Simulation summary

compound & space group & functional & result \\
\hline
BaPd4In2 & I4/mcm & r2SCAN & L* value 77; a* value 2; b* (CIELAB color) 8; C* (CIELAB color) 8 \\
Ag2ScTi2S6 & P-31m & HSE06 & max. abs. magnetic moment per Ti atom (within atomic spheres) 0.74 Bohr magnetons \\
(VO)3(AsO4)2·2H2O & P-1 & r²SCAN+U & electron density-of-states effective mass 4.4 m0; conduction band effective density of states N_c at 300 K 2.3e+20 cm⁻³; gap to the next-higher conduction band in the same spin channel 0.00 eV; separation between the spin-up and spin-down conduction band minima 0.80 eV; hole eff. mass 10 m0; valence-band density-of-states effective mass 4.8 m0 \\
Rb3RuF6 & P-1 & r2SCAN & valence band edge splitting ΔE_v between spin channels 0.38 eV; energy of the other spin channel's band edge above the conduction band minimum 1.54 eV \\
V3FePt12 & P4/mmm & r2SCAN & worst-axis resistivity scaling figure of merit ρ_0 × λ 23.7 ×10⁻¹⁶ Ω m²; degree of transport spin polarisation 9 % \\
Mn4PdS8 & C2/m & r2SCAN & heat of formation -0.75 eV per atom \\
Eu2Rh5B4 & Fmmm & r2SCAN & L* value 77; a* value 0.00; b* (CIELAB color) 8; C* (CIELAB color) 8 \\
Cu2Al & I4/mmm & r2SCAN & optical absorption per unit volume of a small spherical particle in water between 400 and 700 nm 19 μm²/μm³; optical absorption per unit volume of a small spherical particle in water between 700 and 1350 nm 3.1 μm²/μm³ \\